{"formula": "Mo(H3SiO4)(H2O)5²⁺ (aq)", "case": "octahedral, quartet, ligand bound by 1 O, protonated at O ×3; ligand, in any protonation state: silicate", "xc": "B3LYP-D4/C-PCM with no outer waters", "highest harmonic wavenumber [cm-1]": 3808}
{"formula": "tetragonal SrTiO3", "case": "chromium-for-titanium substitution, net spin moment: 2 μB for charge 0, 3 μB for charge -1", "xc": "DD-r2SCAN + one-dimensional multiphonon theory with HSE06 coupling", "remark": "the carrier changes its orbital on the way; depends on the cell's size; may include a distortion of the host itself; from an extrapolated curve; other routes probably dominate; such values missed their lab check badly, and real capture can be far faster", "direct multiphonon capture cross-section at 300 K (hole capture at charge -1) [cm²]": 8.5e-16}
{"formula": "Re adatom on free-standing single-layer hexagonal BN with an SW defect", "case": "relaxed adsorption geometry, approach from above, periodic sheet of 72 atoms", "xc": "r2SCAN+rVV10", "highest filled level relative to the vacuum (on the atom's side) [eV]": -4.33, "lowest empty level relative to the vacuum (on the atom's side) [eV]": -2.72}
{"formula": "Si0.5Ge0.5(100)-(2×1), with one H on each dimer atom", "case": "one impact of a neutral 25 eV Ar atom, incident along the normal, aimed at a point 0.1 Å from the highest Si atom, on a line that passes 0.50 Å from H 1.4 Å above the top and 0.10 Å from Si at the top, slab at 0 K, depths below the host's highest atom, negative above it", "xc": "r2SCAN molecular dynamics", "remark": "one trajectory, not a mean", "distance from the projectile to its nearest atom (at 33.4 fs) [Å]": 1.59, "distance from the projectile to its nearest atom (at 67.3 fs) [Å]": 2.77, "distance from the projectile to its nearest atom (at 143.3 fs) [Å]": 3.68, "distance from the projectile to its nearest atom (at 212.4 fs) [Å]": 2.88, "distance from the projectile to its nearest atom (at 329.6 fs) [Å]": 2.63, "distance from the projectile to its nearest atom (at 405.4 fs) [Å]": 3.23}